1. C on Si's site near the interface of SiO2 on the polar faces of 4H-SiC, 5.8 Å into the 4H-SiC from interface 1, the Si face, (0001), of 4H-SiC against SiO2, at a site bonded to 4 C: HSE06 hybrid DFT (remark: one site in one model; one charge is only metastable; this method missed its lab check) +1/0 trap level above the valence band edge of 4H-SiC -0.19 eV, thermodynamic charge-transition level ε(+1/0) below the conduction-band minimum of 4H-SiC 3.33 eV, (+1/0) charge transition level above the a-SiO$_2$ VBM 1.90 eV, thermodynamic transition level (+1/0), energy below the conduction band minimum of amorphous SiO$_2$ 5.58 eV